DFT results

DFT (r2SCAN) gives BaMnS₃ (P6₃/mmc) a conduction-band effective mass of 0.72 m_0.
DFT (r2SCAN) gives Zr2PdCu (P4/mmm) an average Bader volume of Zr of 15.2 Å^3, an average Bader volume of Pd of 23.0 Å^3 and an average Bader volume of Cu of 18.6 Å^3.
DFT (r2SCAN) gives NaLiCe₂S₄ (Imma) a μ_0M of 0.12 T.
r2SCAN+rVV10 gives Cs₃NbCl₇ (P4/mbm) a site-projected magnetic moment of Nb of 0.62 μ_B.